Calculated properties

* Na-substituted ZnSe (F-43m, 3.12% Na occupancy on the Zn site, 6.9×10²⁰ cm⁻³), neutral dopants in a periodic supercell, undoped r2SCAN lattice parameters, without SOC: HSE06 on r2SCAN geometries (remark: this method missed its lab check) theoretical change in the band gap on doping (between the host-like band edges) 0.010 eV
* gaseous Zr(SH)3, name: tris(sulfanyl)zirconium: binary-encounter-Bethe (BEB) theory on G0W0 levels//ωB97X-D3(BJ) (remark: not checked against measurements) electron-impact ionization rate coefficient (Maxwellian electrons, kT = 2 eV) 9.7e-16 m³/s, electron-impact ionization rate coefficient (Maxwellian electrons, kT = 3 eV) 6.5e-15 m³/s, electron-impact ionization rate coefficient (Maxwellian electrons, kT = 5 eV) 3.5e-14 m³/s, electron-impact ionization rate coefficient (Maxwellian electrons, kT = 10 eV) 1.6e-13 m³/s